{"compound": "amorphous Ge31Ga13Te44.8Se11.2", "method": "a learned potential", "average number of nearest neighbors per atom": 3.05}